Simulation summary

1. gas-phase reaction ZnMe(NMe2) → ZnHMe + MeN=CH2: transition-state theory on ωB97M(2)//PBE0-D3(BJ) (remark: not checked against measurements) log10(k∞/s⁻¹) at 200 °C -6.7, log10(k∞/s⁻¹) at 300 °C -3.1, log10(k∞/s⁻¹) at 400 °C -0.6
2. adsorbate-free W (110) facet, O atom (in ClMoO2; bonded to Mo, and to W of the surface) of the adsorbed product of the step MoO2Cl2 → MoO2Cl* + Cl*, coverage 0.88 per nm²: PBEsol ΔSCF on r2SCAN+rVV10 geometries (remark: not checked against measurements; the product may have lower forms) O 1s XPS chemical shift referenced to O bonded to Mo in the free MoO2Cl2 molecule after addition of the adsorbate-free surface's work function -3.34 eV
3. loss of one H atom from adsorbed CH3CH2C to the Mo(321) surface, leaving CH3CHC* and H*: r2SCAN+rVV10//rev-vdW-DF2 (remark: the same calculation in rev-vdW-DF2 missed its lab check) reaction barrier measured from the adsorbed reactant 0.25 eV
4. amorphous-phase InGaZnO4, O atom (bonded to 2 In and 1 Ga; 3.23 Å from the defect) at an O vacancy holding two H (charge 0; as two H on metals; the missing O was bonded to 2 In and 1 Zn; nearest metals In at 2.0 Å, In at 2.4 Å, Zn at 3.2 Å, Ga at 3.3 Å and Ga at 3.6 Å): LAK on r2SCAN geometries (remark: such values missed their lab check; a learned potential made the glass) ¹⁷O NMR quadrupolar coupling parameter C_Q 2.90 MHz
5. aluminum nitride, (H_{i}–Ge_{Al}) defect complex, charge 0, atom: Ge with 1 H at 1.71 Å and 4 N at 1.90 to 2.00 Å, part of the defect: HSE06 ΔSCF on r2SCAN geometries (remark: such values missed their lab check) Ge 2p binding energy minus that of germanium substituting for aluminum in charge state +1 -0.95 eV
6. the reaction Hf(CH3NCH2)(N(CH3)2)3* → Hf(N(CH3)2)3* + CH3NCH2* on Hf/N-terminated HfN(100): optB88-vdW//rev-vdW-DF2 (remark: the same calculation in rev-vdW-DF2 missed its lab check; the program warned about an electronic state; no saddle, as the path falls straight to the products) top of the proposed energy profile, referenced to the adsorbed reactant 1.24 eV
7. complexation of aqueous [MoO2(OH)2(H2O)] by C4H6O5 to form [MoO2(C4H4O5)(H2O)2] with loss of H2O, ligand, in any protonation state: L-malate: ωB97M-V/SMD//B3LYP-D4 with 12 explicit outer waters (remark: not checked against measurements, and ωB97M-V/SMD's mean absolute error on binding constants is 1.8 log units) log K value for the reaction at 25 °C 4.5, ΔG°_rxn(25 °C) -25.7 kJ/mol
8. gas-phase negative ion formation via e⁻ + POI2 → POI⁻ + I: PBE0-D3(BJ)//ωB97X-D3(BJ) (remark: not checked against measurements) thermodynamic threshold (T = 0 K) -0.97 eV